Computed values

## CoFe7 (Cmmm), +2.4% shear deformation between [010] and [001]
PBE results
near-Fermi-level density of states (DOS, window half-width ≈ 0.2 eV): 0.854 states/eV per atom
spin polarisation near the Fermi level: 17.19 %
maximum local spin moment: 2.563 Bohr magnetons
energy relative to the unstrained structure: 1.076 meV/atom
τ: 1.286 GPa

## MoW2Si6 (C2/m), under biaxial strain of +0.5% in the (010) plane
r2SCAN results
near-Fermi-level density of states (DOS, window half-width ≈ 0.2 eV): 0.072 states/eV per atom
energy relative to the unstrained structure: 1.137 meV/atom
average in-plane stress (tensile positive): 2.720 GPa

## VCuSSe (Pmm2)
PBEsol results
near-Fermi-level density of states (DOS, window half-width ≈ 0.2 eV): 0.412 states/eV per atom
Fermi-surface average of v_F: 2.542 10⁵ m/s
spin polarisation near the Fermi level: 99.76 %
maximum local spin moment: 1.817 Bohr magnetons

## MoZrN2 (P-6m2)
TPSS results
near-Fermi-level density of states (DOS, window half-width ≈ 0.2 eV): 0.405 states/eV per atom
Fermi-surface average of v_F: 4.456 10⁵ m/s

## VHf4C5 (R-3m)
PBEsol results
near-Fermi-level density of states (DOS, window half-width ≈ 0.2 eV): 0.286 states/eV per atom

## FeSrCO2 (P4/mmm)
WC results
near-Fermi-level density of states (DOS, window half-width ≈ 0.2 eV): 0.364 states/eV per atom
spin polarisation near the Fermi level: -1.02 %
maximum local spin moment: 1.919 Bohr magnetons

## 4H-Ag (P63/mmc)
LDA results
near-Fermi-level density of states (DOS, window half-width ≈ 0.2 eV): 0.273 states/eV per atom
Fermi-surface average of v_F: 13.54 10⁵ m/s

## Hf4CN3 (Cmmm), uniaxial strain ε = -1.5% along [010]
PBE results
near-Fermi-level density of states (DOS, window half-width ≈ 0.2 eV): 0.233 states/eV per atom

## AgSn2 (Fm-3m)
PBE results
near-Fermi-level density of states (DOS, window half-width ≈ 0.2 eV): 0.519 states/eV per atom

## ordered PbGe0.5Si0.5 (R3m), constrained to the Sn2GeSi lattice
PBEsol results
remark: doubtful
near-Fermi-level density of states (DOS, window half-width ≈ 0.2 eV): 0.087 states/eV per atom

## WNb (P21/m), P = 12 GPa
PBE results
near-Fermi-level density of states (DOS, window half-width ≈ 0.2 eV): 0.611 states/eV per atom
enthalpy difference with respect to the Cmmm structure: -0.160 meV/atom

## NiFeW4B4 (C2/m)
PBE results
near-Fermi-level density of states (DOS, window half-width ≈ 0.2 eV): 0.386 states/eV per atom

## BaSc2SnO6 (P4/mmm)
PBE results
near-Fermi-level density of states (DOS, window half-width ≈ 0.2 eV): 0.681 states/eV per atom

## Sn2CdAg5 (Pmm2)
PBEsol results
near-Fermi-level density of states (DOS, window half-width ≈ 0.2 eV): 0.250 states/eV per atom
arithmetic mean of the Voigt and Reuss shear moduli: 25.28 GPa
VRH Young's modulus: 69.36 GPa

## NbSSe, sheet
LDA results
near-Fermi-level density of states (DOS, window half-width ≈ 0.2 eV): 0.931 states/eV per atom

## Co3Cu (I4/mmm), +1.6% biaxial strain in the (110) plane
PBEsol results
near-Fermi-level density of states (DOS, window half-width ≈ 0.2 eV): 1.270 states/eV per atom
Fermi-surface average of v_F: 2.495 10⁵ m/s
spin polarisation near the Fermi level: -74.77 %
maximum local spin moment: 1.721 Bohr magnetons
average in-plane stress (tensile positive): 5.913 GPa

## AuPdSb8 (C222)
PBE results
remark: doubtful
near-Fermi-level density of states (DOS, window half-width ≈ 0.2 eV): 0.531 states/eV per atom

## GaAgY2 (P4/mmm), P = 6 GPa
PBE results
near-Fermi-level density of states (DOS, window half-width ≈ 0.2 eV): 0.645 states/eV per atom
Fermi-surface average of v_F: 3.472 10⁵ m/s

## MnFe (P4/mmm)
r²SCAN+rVV10 results
remark: doubtful
near-Fermi-level density of states (DOS, window half-width ≈ 0.2 eV): 1.370 states/eV per atom
Fermi-surface average of v_F: 3.329 10⁵ m/s

## Fe3NiP4 (Pm), +3% uniaxial strain along [100], other dimensions held
PBEsol results
near-Fermi-level density of states (DOS, window half-width ≈ 0.2 eV): 0.463 states/eV per atom
energy relative to the unstrained structure: 12.84 meV/atom
uniaxial tensile stress (negative in compression): 11.98 GPa

## Sn2SiC (Cm)
r2SCAN results
remark: doubtful: the k-mesh, or the interpolation on it, may be too coarse
near-Fermi-level density of states (DOS, window half-width ≈ 0.2 eV): 0.274 states/eV per atom

## NbTa2TiC4 (Cmmm), +4.5% shear deformation between [100] and [001]
PBEsol results
near-Fermi-level density of states (DOS, window half-width ≈ 0.2 eV): 0.334 states/eV per atom
energy relative to the unstrained structure: 19.72 meV/atom
τ: 13.20 GPa

## SnSi4CGe4 (R3m)
PBE results
near-Fermi-level density of states (DOS, window half-width ≈ 0.2 eV): 0.117 states/eV per atom

## HfNbN2 (P-6m2), on the lattice of HfMoN2
rSCAN results
near-Fermi-level density of states (DOS, window half-width ≈ 0.2 eV): 0.303 states/eV per atom
Fermi-surface average of v_F: 4.826 10⁵ m/s